According to PBEsol, BiEu₂Sb₂ (Immm) (at p = 0.5 GPa) has a maximum distance from Eu to its first-shell neighbors of 3.349 angstrom and a change in cell volume of -1.000 %.